First-principles data

crystal & space group & system & functional & remark & result \\
\hline
Si–O bond cleavage in Si(OH)$_3$-OAl(OH)$_2$(H$_2$O) (aluminum silicate cluster model) by HF$_2$⁻ in aqueous solution & - & 3 added explicit waters, c(etchant) = 1 mol/L, along the associative path & ωB97M-V/SMD//B3LYP-D4 & this method missed its lab check; the change with temperature is unreliable; the metal has fewer neighbors than in many solids, so may react far more easily than its film; the metal may hold too few waters; forms with a further bridge, which can be much lower, were left out & Gibbs energy barrier at 80 °C (largest rise from the reactants or any minimum reached first) 53.6 kJ/mol; log10 of the Eyring rate per bond in s⁻¹ (80 °C, 1 mol/L of etchant) 4.9 \\
Rh & Fm$\bar{3}$m & exchange of a solute Pd atom with a neighboring Rh vacancy, d = 2.69 Å, Δ(x, y, z) = (0, 0.5, 0.5) in fractional coordinates & PBEsol & not checked against measurements & energy barrier 1.48 eV \\
Mo in place of one Cu atom 3.5 Å below the Al-terminated θ-CuAl2(001) surface & - & - & RPBE on rescaled rev-vdW-DF2 geometries & the same calculation in rev-vdW-DF2 missed its lab check on pure metals & substitution energy (Mo taken from solid Mo, Cu returned to solid Cu) 1.25 eV \\
slab model of the monoclinic HfO$_2$ (010) surface (P21/c, free-standing, 6 cation layers) & - & 3 H$_2$O adsorbed on each surface per 26 Å² cell & r²SCAN+rVV10 & not checked against measurements & mean cation Bader charge in cation layer 1 (counted from the surface, mean of both faces) 2.67 e; mean cation Bader charge in cation layer 2 (counted from the surface, mean of both faces) 2.65 e; mean cation Bader charge in cation layer 3 (counted from the surface, mean of both faces) 2.65 e \\
a-In-Zn-O (cation ratio In:Zn = 1:2) & - & O atom (bonded to 1 In and 3 Zn; 3.14 Å from the defect) at an O vacancy (charge +2; the missing O was bonded to 1 In and 3 Zn; nearest metals In at 2.3 Å, Zn at 2.4 Å, Zn at 2.5 Å, Zn at 2.7 Å and Zn at 3.3 Å) & r2SCAN & such values missed their lab check; a learned potential made the glass; the sign means little, as η is near 1 & quadrupole coupling C_Q of ¹⁷O -3.04 MHz; field-gradient asymmetry η 0.97 \\
gas-phase dissociative electron attachment e⁻ + Ge(OEt) → Ge + OEt⁻ & - & - & CCSD(T)//ωB97X-D3(BJ) & not checked against measurements; an atom's spin-orbit lowering may be too small & thermochemical threshold energy at 0 K 2.06 eV \\
gaseous TaH2Cl3⁺ & - & doublet, rearranged, cation of: trichlorodihydridotantalum & ωB97X-D3(BJ) & - & Hirshfeld spin population on each H atom 0.03; lowest Hirshfeld spin population on one Cl atom 0.01; highest Hirshfeld spin population on one Cl atom 0.03 \\
H-terminated Si(111) (one H per top-layer Si atom) & - & O atom (bonded to Ru; one of 2 alike) of intact adsorbed RuO4, θ = 0.87 nm⁻² & r²SCAN ΔSCF on r²SCAN+rVV10 geometries & its lab check passed, but had no case like this; at best metastable, as a reacted form is lower; a bond of the surface opens; less sure, as electrons probably drifted into a level that the hole pulls down & core-level O 1s binding energy (from the vacuum level of the adsorbate-free surface, calibrated to one measured line) 534.85 eV \\
α-quartz SiO$_2$ & P3$_2$21 & F substitutional on O paired with a Zr substitutional on Si (FO–ZrSi), charge -1, atom: F with 1 Zr at 1.99 Å and 1 O at 2.54 Å, part of the defect & r2SCAN & - & Bader charge of F (ground state) -0.77 e \\
wurtzite AlN & P6$_3$mc & Ca substitutional on Al paired with an Al vacancy defect (CaAl–VAl), at the global minimum of its migration energy profile & PBEsol & the pair may not be bound; not checked against measurements & lowest principal value of the elastic dipole (positive if it expands the crystal) (charge -4, Fermi level at the valence band top) -9.8 eV; middle principal value of the elastic dipole (positive if it expands the crystal) (charge -4, Fermi level at the valence band top) 41.1 eV; highest principal value of the elastic dipole (positive if it expands the crystal) (charge -4, Fermi level at the valence band top) 41.8 eV \\
inward diffusion of O at the Ru(0001) surface & - & 1.7 O atoms/nm², from its most stable site up to 2.15 Å deep to that 2.15 to 4.3 Å deep & r²SCAN+rVV10 on rescaled rev-vdW-DF2 geometries & - & overall barrier (without zero-point energy) 2.76 eV \\
amorphous oxide with a metal composition of In:Ga:Zn = 1:3:2 & - & O atom (bonded to 2 Ga; 1.70 Å from the defect) at interstitial H (charge -1; as a hydroxyl; nearest metals Ga at 2.3 Å, Zn at 2.6 Å, Ga at 2.7 Å, Zn at 2.9 Å and Zn at 3.3 Å) & LAK on r²SCAN geometries & such values missed their lab check; a learned potential made the glass; metals trap two of the electrons, and in HSE06 such forms are almost never as stable as charge +1 & quadrupole coupling C_Q of ¹⁷O 3.89 MHz \\
isolated neutral Mo–Tc atom pair & - & lowest state found, a positive value means Tc is the positive end of the dipole & scalar-relativistic r²SCAN & - & dipole moment (0.7 Å apart) -1.13 D; dipole moment (0.8 Å apart) -0.70 D; dipole moment (0.9 Å apart) -0.73 D; dipole moment (1 Å apart) -0.76 D; dipole moment (1.1 Å apart) -0.76 D; dipole moment (1.2 Å apart) -0.68 D \\
amorphous InGaZnO4 (cooled at 270 K/ps) & - & O atom (bonded to 1 In, 1 Ga and 2 Zn; to 1 In, 1 Ga and 1 Zn without the defect; 3.53 Å from the defect) at interstitial H (charge -1; as a hydroxyl; nearest metals Zn at 2.5 Å, Ga at 2.8 Å, In at 2.9 Å, Zn at 3.0 Å and Ga at 3.1 Å) & r2SCAN & such values missed their lab check; a learned potential made the glass; metals trap two of the electrons, and in HSE06 such forms are almost never as stable as charge +1; includes a lasting rearrangement of the glass & quadrupole coupling C_Q of ¹⁷O 3.31 MHz; field-gradient asymmetry η 0.39 \\
polar Pca2₁ phase of Hf$_{0.5}$Zr$_{0.5}$O$_2$ with 6.25 cat.% Ga and compensating vacancies on 1.56% of O sites & - & (001) layer under equibiaxial strain of -2%, one Hf$_{15}$Zr$_{15}$Ga$_2$O$_{63}$ special quasi-random cell, domain-wall-free polarization reversal through the tetragonal phase & PBEsol & not checked against measurements & switching barrier 52.0 meV per formula unit; energy of the reversed state relative to the start, with the dopants left in place 36.5 meV per formula unit; spontaneous polarization (half the charge switched along c) 52.9 μC/cm² \\
SiBr$_2$Cl$_2$* → SiBrCl$_2$* + Br* on the Si-terminated (10$\bar{1}$1) surface of hexagonal MoSi$_2$ & - & - & RPBE//rev-vdW-DF2 & not checked against measurements; the surface itself rearranges & reaction energy (each species adsorbed separately) -0.49 eV \\
Si(110)–SiO$_2$ interface & - & O atom (bonded to 2 Si at 1.61 Å with an angle of 145°; 3.5 Å from the defect's centre; 5.0 Å into the amorphous SiO2 from the interface) at an O vacancy (charge 0; 3.4 Å into the amorphous SiO2 from the interface) in a stack & PBEsol ΔSCF on HSE06 geometries & atoms' shifts narrowly missed their lab check; one small model of the interface & core-level O 1s binding-energy shift (relative to the mean line inside the amorphous SiO2 without the defect) -0.19 eV; initial-state part of the O 1s shift (relative to the mean line inside the amorphous SiO2 without the defect) -0.09 eV; final-state (screening) part of the O 1s shift (relative to the mean line inside the amorphous SiO2 without the defect) -0.10 eV \\
RhAl & Pm-3m & randomly placed Cu atoms on Al sites, 6.1 per 100 lattice sites, or 12% of the Al sites & LDA on PBEsol geometries & - & density of states at the Fermi level 0.21 states/(eV atom) \\
(2×2) phase of fcc-site O on Ir(111) at 1/4 ML coverage & - & O atom (in C6H5CoO; bonded to C, and to Ir of the surface) of reacted CoCp(CO)2 (split into C6H5CoO (on Ir) and CO (on Ir)), θ = 0.98 nm⁻² & r²SCAN ΔSCF on r²SCAN+rVV10 geometries & not checked against measurements; other products may be lower & core-level O 1s binding-energy shift (relative to O bonded to C in gaseous CoCp(CO)2, after adding the adsorbate-free surface's work function) -2.28 eV; initial-state part of the O 1s shift (relative to O bonded to C in gaseous CoCp(CO)2, after adding the adsorbate-free surface's work function) 0.81 eV; final-state (screening) part of the O 1s shift (relative to O bonded to C in gaseous CoCp(CO)2, after adding the adsorbate-free surface's work function) -3.09 eV \\
wurtzite AlN co-doped with Zn (8.33% of cation sites) and Zr (8.33% of cation sites) & - & film orientation (0001), +1% biaxial strain, Al$_{40}$Zn$_4$Zr$_4$N$_{48}$ simulation cell, one quasi-random structure & PBEsol & the same calculation in r2SCAN+rVV10 missed its lab check & optical permittivity perpendicular to c 5.14; optical permittivity along c 5.47 \\
gas-phase ion-pair formation e⁻ + TeMe(CF3) → TeMe⁺ + CF3⁻ + e⁻ & - & - & ωB97M-V//ωB97X-D3(BJ) & not checked against measurements & thermochemical threshold energy at 0 K 8.80 eV \\
β-Si3N4(0001) with 6.0 NH2 and 6.0 NH per nm² & - & reaction N-H* + MgCp2 → N-Mg(C5H5)* + CpH (first ligand exchange), 1.50 nm² cell & rev-vdW-DF2//r²SCAN+rVV10 & r2SCAN+rVV10 missed its lab check on barriers; a higher saddle may lie on the way; includes a rearrangement after desorption & overall barrier (largest rise from any state to a later one, desorption included) 1.27 eV \\
aqueous cleavage of the Si-O bond of Si(OH)3-OAl(OH)3⁻ (a cluster model of a silicate of Al) by water & - & 3 additional explicit water molecules, pure water, associative pathway, not the lowest one found & r²SCAN-D4/SMD//B3LYP-D4 & this method missed its lab check; the metal has fewer neighbors than in many solids, so may react far more easily than its film; the metal may hold too few waters; forms with a further bridge, which can be much lower, were left out & Gibbs energy barrier at 25 °C (largest rise from the reactants or any minimum reached first) 102.9 kJ/mol \\
hydrogen interstitial close to the amorphous Al$_2$O$_3$/amorphous InGaZnO$_4$ interface & - & host a-InGaZnO$_4$, depth from interface 2: 6.5 Å, bonded neighbors: 1 O at q = +1, 2 Zn at q = -1 & r2SCAN & one site in one model; one charge is only metastable; the same calculation in HSE06 missed its lab check & transition level above valence band of amorphous InGaZnO4 (+1/-1) 2.63 eV \\
the aqueous cleavage of the Si-N bond of Si(NH2)F2-N(SiH3)2 (a cluster model of silicon nitride) by acid hydrolysis with H3O⁺ & - & 3 further explicit waters, etchant at 1 mol/L, associative path & r²SCAN-D4/SMD//B3LYP-D4 & this method missed its lab check & Gibbs energy of the fourth transition state relative to the separated reactants (Si-N breaks, 25 °C) 10.0 kJ/mol; Gibbs energy of the product complex relative to the separated reactants (25 °C) -52.6 kJ/mol \\
cubic In$_2$O$_3$ & - & F substitutional on O paired with a N substitutional on O (FO–NO), charge +1, spin 1/2, about C1 symmetry, nucleus: In with 5 O at 2.17 to 2.21 Å and 1 N at 2.21 Å, 2.21 Å from the atom with the most spin & r²SCAN on HSE06 geometries & the isotropic part lacks core polarization & isotropic ¹¹⁵In hyperfine coupling a -160 MHz; axial ¹¹⁵In hyperfine coupling b (A∥ = a + 2b) -2.34 MHz \\
H-passivated 4H-SiC(0001) & - & reaction CH4(g) + H* → CH3* + H2(g) (exchange with a surface group; the two bonds swap partners) at a surface Si atom, in-plane supercell area 0.98 nm² & HSE06-D3(BJ)//r²SCAN+rVV10 & not checked against measurements & adsorption energy before reaction (negative if bound) -0.12 eV; reaction energy (from the separated reactants to the separated products) 0.16 eV; reaction energy (from the separated reactants to the adsorbed products, before desorption) 0.11 eV; desorption energy of the gaseous product 0.05 eV \\
cleavage of the Ga(OH$_2$)–H bond in gas-phase GaH(OH$_2$) & - & - & PBE0-D3(BJ)//ωB97X-D3(BJ) & not checked against measurements & bond dissociation energy at 0 K 2.74 eV \\
CHC adlayer on Si-terminated C54-TiSi$_2$(111) & - & slab cell with a surface area of 1.36 nm² & r²SCAN+rVV10//rev-vdW-DF2 & not checked against measurements; the surface itself rearranges; a forced packing, past saturation & mean formation energy per adsorbate (12.5 per nm², against CH4(g) and H2(g)) 4.12 eV \\
gas-phase DEA reaction PtOF + e⁻ → PtF⁻ + O & - & - & PBE0-D3(BJ)//ωB97X-D3(BJ) & not checked against measurements; a ground state's spin is unsure & thermochemical threshold energy at 0 K 2.16 eV \\
the gas-phase dissociation InMe2(CH2tBu) → InMe(CH2tBu) + CH3 & - & - & ωB97M-V//ωB97X-D3(BJ) & not checked against measurements & bond dissociation energy at 0 K 2.75 eV \\
Si$_{44}$N$_{62}$H$_{26}$ model of a-SiN:H with 20% hydrogen content & - & one Kr atom & r²SCAN+rVV10 & not checked against measurements; the glass is a bond-switching model & solution energy at the lowest site (from the free gas, negative if bound, median over 5 cells) 0.45 eV; solution energy at the lowest site with zero-point energy (from the free gas, negative if bound, median over 5 cells) 0.47 eV \\